[DFT-PBEsol] ZnReO₃ [R3̄, #148]: conduction-band effective mass = 1.31 m₀